| formula | symmetry | system | theory | remark | result |
|---|---|---|---|---|---|
| hexagonal gallium nitride | - | substitutional Au impurity at the Ga site (Au_Ga), charge 0, spin 1, about Cs symmetry, nucleus: Ga with 4 N at 1.93 to 1.96 Å, 3.12 Å from the atom with the most spin, mean of 2 alike | HSE | the ground state is unsure; rough, as it's sensitive to the k-mesh; the isotropic part lacks core polarization | isotropic ⁶⁹Ga hyperfine coupling a -8.25 MHz; axial ⁶⁹Ga hyperfine coupling b (A∥ = a + 2b) 1.19 MHz |
| wurtzite zinc oxide | - | Li–S complex (Li_Zn–S_O), charge-state-specific ground-state geometry | HSE | not checked against measurements | relaxation volume (charge +1, Fermi level at the valence band top) 11.5 Å³; relaxation volume (charge +1, Fermi level at the conduction band bottom) 14.1 Å³; slope of the formation energy with tensile biaxial strain in the (001) plane (charge +1, Fermi level at the valence band top) -143 meV/%; slope of the formation energy with tensile strain under uniaxial stress along [100] (charge +1, Fermi level at the valence band top, minimum over orientations) -48 meV/%; slope of the formation energy with tensile strain under uniaxial stress along [100] (charge +1, Fermi level at the valence band top, maximum over orientations) -36 meV/% |
| a-InGaZnO4 model prepared by cooling at 3 K/ps | - | O atom (bonded to 2 In, 1 Ga and 1 Zn; 3.41 Å from the defect) at interstitial H (charge +1; as a hydroxyl; nearest metals Ga at 2.4 Å, Zn at 2.5 Å, In at 2.6 Å, In at 3.1 Å and Zn at 3.1 Å) | r²SCAN | not checked against measurements; a learned potential made the glass; without the cell's charged background, about 0.2 eV higher per unit of positive charge; with the core hole its sign may differ | initial-state O 1s binding-energy shift (relative to its element's mean in the defect-free film) 0.30 eV; initial-state O 1s binding-energy shift (relative to the same atom without the defect) 0.16 eV |
| Si(111)-2×2 with adatoms plus rest atoms, clean | - | Cl atom (bonded to Hf; Cl-Hf 2.30 Å) of intact adsorbed HfCl4, adsorbed at a surface density of 0.65 × 10¹⁴ per cm² | HSE06 ΔSCF on r2SCAN+rVV10 geometries | its lab check passed, but had no case like this; the real surface's full reconstruction is left out; partly dissociated, with a bond stretched by over 18%; at best metastable, as a reacted form is lower | core-level Cl 2p3/2 binding energy (from the vacuum level of the adsorbate-free surface, calibrated to one measured line) 204.12 eV |
| Al vacancy in the interfacial region of pseudomorphic Al0.25Ga0.75N on GaN(0001) | - | 1.0 Å deep in Al0.25Ga0.75N, from interface 2 (N-polar (000-1) GaN against Al0.25Ga0.75N), 4-fold N coordinated | HSE | one site in one model; the defect moves or rebonds away from this site; this method missed its lab check | isotropic N-14 hyperfine coupling of the atom with the most spin (charge state +4) 62.4 MHz |
| 5-layer stack of InSe in AbbA BccB AbbA CaaC AbbA stacking | - | stacking sequence read from the bottom up, capital letters denote anions | rev-vdW-DF2 with spin-orbit coupling | not checked against measurements | mean electrostatic potential at layer 2's atoms minus layer 1's (from the bottom) 10.2 mV; mean electrostatic potential at layer 3's atoms minus layer 2's (from the bottom) 12.7 mV; mean electrostatic potential at layer 4's atoms minus layer 3's (from the bottom) 7.6 mV; mean electrostatic potential at layer 5's atoms minus layer 4's (from the bottom) -32.9 mV |
| SiH2Cl2* → SiH2Cl* + Cl* on Co/Si-terminated CoSi(100) with 0.6 iPr-dad per nm² | - | 1.56 nm² cell, iPr-dad: 1,4-diisopropyl-1,4-diazabutadiene | harmonic transition-state theory on RPBE//rev-vdW-DF2 | an adsorbed state may be short-lived; the barrier may be far too high, as the path may not begin at the reactant's lowest pose | log10 of the forward rate constant in s⁻¹ (200 °C) 5.5; log10 of the forward rate constant in s⁻¹ (300 °C) 6.7; log10 of the forward rate constant in s⁻¹ (400 °C) 7.6 |
| silver | Fm-3m | free-standing (111) nanofilm (thickness 0.71 nm), 3-atomic-layer slab, ordered H adsorption on the top side at a coverage of 6.9 × 10¹⁴ atoms/cm², conduction along [1-21] at 300 K | RPBE on rescaled r2SCAN geometries | not checked against measurements | ballistic conductance per width 5.38 G₀/nm; ballistic conductance per cross-sectional area 0.572 ×10¹⁵ S/m²; ratio to the bulk's ballistic conductance per area 0.689; ratio to the bulk's conductivity (at the same constant relaxation time) 0.501; ratio to the clean film's ballistic conductance (along the same crystal direction) 0.659 |